DFT-PBEsol predicts that cubic InCrF4 (P-43m) has a formation energy of -1.9 eV/atom. DFT-PBE predicts that monoclinic AlSc2N3 (C2/m) (C2/m chemical order, 50% hetero-pairs) has a formation energy of -1.6 eV/atom.